Calculated properties

With PBEsol ΔSCF on r2SCAN+rVV10 geometries, we obtain for a Cl atom (bonded to Sn; one of 4 alike) of gaseous tin tetrachloride (SnCl4) (isolated molecule) a binding energy E_b of the chlorine 2p3/2 level with respect to the vacuum level on a scale anchored to one measured peak of 206.26 eV and a chemical shift ΔE_b of the chlorine 2p3/2 binding energy relative to chlorine bonded to hydrogen in HCl vapour of -1.13 eV. Calculations on the gas-phase reaction AlHF2 → AlF + HF with transition-state theory on ωB97M-V//PBE0-D3(BJ) with Lindemann falloff (remark: this method missed its lab check on main-group rates) yield a log10 of the rate constant in s⁻¹ at 300 °C in 100 Pa of N2 of -15.6. With HSE06 on r2SCAN geometries, we obtain for an O atom (bonded to 3 Zn at 1.89 to 1.93 Å) in amorphous indium zinc oxide with an atomic In:Zn ratio of 1:3 (defect-free, quenched sample 3) (remark: such values missed their lab check; a learned potential made the glass) a ¹⁷O quadrupolar coupling constant C_Q of 3.92 MHz. With HSE06-D3//r2SCAN+rVV10, we obtain for CF4 on the pristine trigonal α-quartz SiO2 (0001) surface closed by siloxane bridges (coverage 0.70 per nm², intact) (remark: not checked against measurements) an E_slab+ads − E_slab − E_ads,free of -0.16 eV. Calculations on a phosphorus interstitial defect (P_i) in α-N4Si3 (in the growth that favours it most, with chemical potentials relative to the elements of 0 eV for P) with r2SCAN with HSE06 band edges (remark: a lower state may be missing; not checked against measurements) yield a formation energy with the Fermi level at midgap of 5.35 eV. With CCSD(T)//PBE0-D3(BJ), we obtain for the gas-phase reaction C2H6 → C2H4 + H2 (remark: not checked against measurements) an enthalpy of reaction at 298 K of 136.9 kJ mol⁻¹. With transition-state theory on r2SCAN+rVV10, we obtain for the reaction MoCl5 → MoCl4* + Cl* at a full inhibitor layer of butylphosphonic acid (bound by BuPO3H2 → PC4H10O3* + ½ H2; 5.4 per nm²) on clean copper (111) surface (1.48 nm² cell, gas at 10 Pa) (remark: not checked against measurements; a higher saddle may lie on the way; a lower path may exist; from a constrained structure, not a true saddle; the adsorbed precursor is ionized, so this holds only at about one per cell; the inhibitors move aside, over an unknown barrier; the top may be a constrained point on the way into the layer; with estimated vibrations) an Arrhenius parameter E_a for the rate constant from the adsorbed state at 400 °C of 2.86 eV, a log10(A / s⁻¹) for the reaction from the adsorbed state at 400 °C of 12.7, a log10 of the forward rate constant from the adsorbed state (s⁻¹) at 400 °C of -8.7 and a log10 of forward reaction events per site per second at 400 °C, disregarding the reverse reaction of -14.7. Calculations on the (101) surface of RhSi (Pnma) (outer planes as cut: Rh2/Rh2/Si/Si at depths of 0.0/1.7/1.9/2.4 Å, axes: 5.6 × 3.1 × 6.4 Å) with optB88-vdW//rev-vdW-DF2 (remark: not checked against measurements) yield a surface energy σ (at mid-range chemical potentials) of 3.8 J/m^2.